First-principles data

r2SCAN gives Ta6VW (Cmmm) an orbital-resolved DOS at E_F for Ta 5d (eV⁻¹ per Ta atom) of 0.85, an orbital-resolved DOS at E_F for V 3d (eV⁻¹ per V atom) of 0.96 and an orbital-resolved DOS at E_F for W 5d (eV⁻¹ per W atom) of 0.66.
r2SCAN gives Cs2NaCoH6 (P-3m1) a compression modulus of 13 GPa.
r²SCAN+rVV10 predicts that montroydite (mercury(II) oxide) (Pnma) has a m_e* along a of 0.60 m0, an electron m* (∥ c) of 1.7 m0 and a m_e* along b of 3.9 m0.
r2SCAN predicts that TaNb2Sn (Ama2) has an elastic stiffness constant C44 of 64.7 GPa, an elastic stiffness constant C55 of 21.2 GPa and an elastic stiffness constant C66 of 22.0 GPa.